| Formula | Case | Method | Remark | Result |
|---|---|---|---|---|
| P21/c HfO₂ with 6.25% of the cations replaced by Al and 6.25% by Ta | coherent with the (001) plane of the polar phase at -2% biaxial strain, in its own most stable orientation, one SQS supercell (Hf₂₈Al₂Ta₂O₆₄) | r²SCAN+rVV10 | - | average dynamical charge of Al, Born (transverse) 3.48 e; average dynamical charge of Hf, Born (transverse) 5.13 e; average dynamical charge of Ta, Born (transverse) 6.21 e; average dynamical charge of O, Born (transverse) -2.55 e |
| tetragonal (P42/nmc) Hf0.5Zr0.5O2 with Al on 12.5% of the cation sites and compensating vacancies on 3.12% of the O sites | clamped to the polar phase's (001) plane at +2% biaxial strain, in its own lowest orientation, one quasi-random Hf14Zr14Al4O62 cell | r²SCAN+rVV10 | the tetragonal cell is distorted, and is tetragonal only on average | average dynamical charge of Al, Born (transverse) 3.15 e; average dynamical charge of Hf, Born (transverse) 5.11 e; average dynamical charge of Zr, Born (transverse) 5.21 e; average dynamical charge of O, Born (transverse) -2.53 e |
| zinc- and silicon-codoped wurtzite AlN, with 8.33% and 8.33% of cation sites occupied, respectively | zero stress, one Al₄₀Zn₄Si₄N₄₈ special quasirandom structure (SQS) | r²SCAN+rVV10 | - | mean Born effective charge of Al, ⊥ c 2.56 e; mean c-axis Born effective charge of Al 2.70 e; mean Born effective charge of Zn, ⊥ c 1.74 e; mean c-axis Born effective charge of Zn 1.89 e; mean Born effective charge of Si, ⊥ c 3.08 e; mean c-axis Born effective charge of Si 3.33 e |
| w-Al₀.₇₅Sc₀.₂₅N:(Be,O) with Be substituting 4.17% of cations and O substituting 4.17% of anions | zero stress, one Al₃₄Sc₁₂Be₂N₄₆O₂ special quasirandom structure (SQS) | r²SCAN+rVV10 | - | mean Born effective charge of Al, ⊥ c 2.61 e; mean c-axis Born effective charge of Al 2.73 e; mean Born effective charge of Sc, ⊥ c 2.96 e; mean c-axis Born effective charge of Sc 3.27 e; mean Born effective charge of Be, ⊥ c 1.76 e; mean c-axis Born effective charge of Be 1.98 e |